DFT results

When an O atom (bonded to 2 In and 2 Ga; 2.53 Å from the defect) at an O vacancy holding one H (charge -1; as H on metal; the missing O was bonded to 2 In and 2 Ga; nearest metals Ga at 1.6 Å, Ga at 1.7 Å, In at 2.5 Å, In at 2.9 Å and In at 3.5 Å) in a-InGaZnO (In:Ga:Zn = 3:2:1) is calculated with HSE06 on r2SCAN geometries (remark: such values missed their lab check; a learned potential made the glass; metals trap two of the electrons, and in HSE06 such forms are almost never as stable as charge +1; includes a lasting rearrangement of the glass), the ¹⁷O quadrupole coupling C_Q (eQV_zz/h) is 3.91 MHz.